According to HISS, the (100) surface of VMo in Pmmn (9.2-Å-thick slab) has a workfunction of 4.01 eV.
According to r2SCAN+rVV10+SOC, the (11-20) surface of CuGePS in R3m (5.6-Å-thick slab) has a workfunction of 5.43 eV.
At the optB88-vdW level, the (101) surface of Hf3Ge2 in P4/mbm (4.9 Å film) shows a workfunction of 4.28 eV.
According to r²SCAN, the (110) surface of TiTaIr2 in P4/mmm (10.2-Å-thick slab) has a workfunction of 4.54 eV.
At the r2SCAN+rVV10 level, the (001) surface of Zr2In in C2/m (13.8-Å-thick slab) shows a workfunction of 3.70 eV.
According to HSE, the (10-10) surface of ScZrSnC in P63mc (11.6-Å-thick slab) has a workfunction of 3.30 eV.
At the LDA level, the (100) surface of MgPtIn in I4mm (15.6-Å-thick slab) shows a workfunction of 4.17 eV.
According to r2SCAN+SOC, the (100) surface of SrMgPtGa2 in Imm2 (8.7-Å-thick slab) has a workfunction of 3.64 eV.
According to GGA-PBEsol, the (11-20) surface of Co2Cu5 in R-3m (6.2-Å-thick slab) has a workfunction of 4.52 eV.
According to HSE, Nb substituting for Ti in a sheet of TiSn2S6 (1 in 4) has a workfunction of 6.05 eV.
At the r²SCAN level, a slab model of the (100) surface of HfAu4Ga (t_film ≈ 7 Å, surface ∥ parent {110}_tet, Ag replacing the outermost Au) shows a workfunction of 4.62 eV.
At the GGA-PBEsol level, the (010) surface of Ca3Zn2Si4 in C2/m (8.2-Å-thick slab) shows a workfunction of 3.59 eV.